Simulation summary

According to PBEsol+DMFT, a (100) thin film of ZrMnPt2 (thickness ≈ 8 Å, Fe substituted for the outermost Mn) has a largest lasting moment of a d shell in the paramagnet of 3.564 μB and a largest instantaneous moment of a d shell of 3.718 μB.